First-principles data

| Crystal | Space group | Case | Theory | Remark | Result |
|---|---|---|---|---|---|
| cubic O3Sc2 | - | Li hopping between interstitial positions, path: the lowest for long-range travel, charge +1 | r2SCAN meta-GGA | a rival form or path lies close; not checked against measurements | pressure derivative of the migration barrier, dE_m/dP 0.1 Å^3; biaxial strain sensitivity of the activation energy for migration, (001) plane, tension positive, signed minimum over orientations -8 meV/%; rate of change of the diffusion barrier with equibiaxial tensile strain in the (001) plane, highest value over orientations 5 meV/%; smallest signed change in migration barrier per unit tensile strain over all orientations, uniaxial stress along [110] -36 meV/%; (∂Em/∂ε)_max over orientations, uniaxial stress along [110], tension positive 40 meV/% |
| rocksalt MgO | - | Ag hopping between interstitial positions, path: the lowest for long-range travel, charge +1 | DFT (PBEsol) | a rival form or path lies close; not checked against measurements | pressure derivative of the migration barrier, dE_m/dP 0.0 Å^3; biaxial strain sensitivity of the activation energy for migration, (001) plane, tension positive, signed minimum over orientations -274 meV/%; rate of change of the diffusion barrier with equibiaxial tensile strain in the (001) plane, highest value over orientations 136 meV/%; smallest signed change in migration barrier per unit tensile strain over all orientations, uniaxial stress along [110] -160 meV/%; (∂Em/∂ε)_max over orientations, uniaxial stress along [110], tension positive 64 meV/% |
| cubic O3Y2 | - | diffusion of the Al_Y-V_Y complex, path: the lowest for long-range travel, charge -3 | DFT (PBEsol) | a rival form or path lies close; not checked against measurements | pressure derivative of the migration barrier, dE_m/dP 7.8 Å^3; biaxial strain sensitivity of the activation energy for migration, (001) plane, tension positive, signed minimum over orientations -163 meV/%; rate of change of the diffusion barrier with equibiaxial tensile strain in the (001) plane, highest value over orientations 60 meV/%; smallest signed change in migration barrier per unit tensile strain over all orientations, uniaxial stress along [110] -90 meV/%; (∂Em/∂ε)_max over orientations, uniaxial stress along [110], tension positive 124 meV/% |
| ZB InP | - | Cl hopping between interstitial positions, path: the lowest for long-range travel, charge +1 | DFT (PBEsol) | the same calculation in r2SCAN missed its lab check | pressure derivative of the migration barrier, dE_m/dP 3.3 Å^3; biaxial strain sensitivity of the activation energy for migration, (001) plane, tension positive, signed minimum over orientations -32 meV/%; rate of change of the diffusion barrier with equibiaxial tensile strain in the (001) plane, highest value over orientations 28 meV/%; smallest signed change in migration barrier per unit tensile strain over all orientations, uniaxial stress along [110] -16 meV/%; (∂Em/∂ε)_max over orientations, uniaxial stress along [110], tension positive 34 meV/% |
| diamond cubic Si | Fd-3m | As migration by the vacancy mechanism, path: the lowest for long-range travel, on Si's site, paired with a vacancy of Si, charge 0 | HSE06 hybrid DFT | a rival form or path lies close; the same calculation in r2SCAN missed its lab check | pressure derivative of the migration barrier, dE_m/dP -10.0 Å^3; biaxial strain sensitivity of the activation energy for migration, (001) plane, tension positive, signed minimum over orientations 46 meV/%; rate of change of the diffusion barrier with equibiaxial tensile strain in the (001) plane, highest value over orientations 100 meV/%; smallest signed change in migration barrier per unit tensile strain over all orientations, uniaxial stress along [110] -66 meV/%; (∂Em/∂ε)_max over orientations, uniaxial stress along [110], tension positive 113 meV/% |
| Mo | Im-3m | Mg migration by the vacancy mechanism, path: the lowest for long-range travel, on Mo's site, paired with a vacancy of Mo | r2SCAN meta-GGA | a rival form or path lies close; the same calculation in PBEsol missed its lab check | pressure derivative of the migration barrier, dE_m/dP 0.1 Å^3; biaxial strain sensitivity of the activation energy for migration, (110) plane, tension positive, signed minimum over orientations -52 meV/%; rate of change of the diffusion barrier with equibiaxial tensile strain in the (110) plane, highest value over orientations 55 meV/%; smallest signed change in migration barrier per unit tensile strain over all orientations, uniaxial stress along [100] -4 meV/%; (∂Em/∂ε)_max over orientations, uniaxial stress along [100], tension positive 5 meV/% |
| 4H-CSi | - | B hopping between interstitial positions, path: the lowest for long-range travel within one plane, charge +3 | DFT (PBEsol) | a rival form or path lies close; not checked against measurements | pressure derivative of the migration barrier, dE_m/dP 3.4 Å^3; strain derivative of the migration barrier for biaxial strain in the (001) plane (tensile positive) -47 meV/%; smallest signed change in migration barrier per unit tensile strain over all orientations, uniaxial stress along [100] -43 meV/%; (∂Em/∂ε)_max over orientations, uniaxial stress along [100], tension positive 30 meV/% |
| monoclinic HfO4Zr | No. 7 | N hopping between interstitial positions, an ordered alloy, path: the lowest for long-range travel along one line, charge +3 | DFT (PBEsol) | a rival form or path lies close; not checked against measurements | pressure derivative of the migration barrier, dE_m/dP 0.3 Å^3; strain derivative of the migration barrier for biaxial strain in the (001) plane (tensile positive) 24 meV/%; strain derivative of the migration barrier for uniaxial stress along [100] (tensile strain positive) -76 meV/% |
| monoclinic ZrO2 | P21/c | Cr migration by the interstitial mechanism, path: the lowest for long-range travel along one line, charge +3 | r2SCAN meta-GGA | a rival form or path lies close; not checked against measurements | pressure derivative of the migration barrier, dE_m/dP 4.1 Å^3 |
| diamond (C) | - | Ar hopping between interstitial positions, path: the lowest for long-range travel, charge 0 | HSE06 hybrid DFT | the same calculation in r2SCAN missed its lab check | pressure derivative of the migration barrier, dE_m/dP 1.1 Å^3; biaxial strain sensitivity of the activation energy for migration, (001) plane, tension positive, signed minimum over orientations -137 meV/%; rate of change of the diffusion barrier with equibiaxial tensile strain in the (001) plane, highest value over orientations 98 meV/%; smallest signed change in migration barrier per unit tensile strain over all orientations, uniaxial stress along [110] -311 meV/%; (∂Em/∂ε)_max over orientations, uniaxial stress along [110], tension positive 354 meV/% |
| fluorite-type CoSi2 | - | diffusion of the Ge_Si-V_Si complex, path: the lowest for long-range travel | r2SCAN meta-GGA | a rival form or path lies close; not checked against measurements | pressure derivative of the migration barrier, dE_m/dP 2.5 Å^3; biaxial strain sensitivity of the activation energy for migration, (001) plane, tension positive, signed minimum over orientations -126 meV/%; rate of change of the diffusion barrier with equibiaxial tensile strain in the (001) plane, highest value over orientations 41 meV/%; smallest signed change in migration barrier per unit tensile strain over all orientations, uniaxial stress along [100] -48 meV/%; (∂Em/∂ε)_max over orientations, uniaxial stress along [100], tension positive 56 meV/% |
| argutite (GeO2) | - | Ru hopping between interstitial positions, path: the lowest for long-range travel along one line, charge +2 | DFT (PBEsol) | a rival form or path lies close; not checked against measurements | pressure derivative of the migration barrier, dE_m/dP 4.8 Å^3; strain derivative of the migration barrier for biaxial strain in the (001) plane (tensile positive) -5 meV/%; smallest signed change in migration barrier per unit tensile strain over all orientations, uniaxial stress along [100] -63 meV/%; (∂Em/∂ε)_max over orientations, uniaxial stress along [100], tension positive 60 meV/% |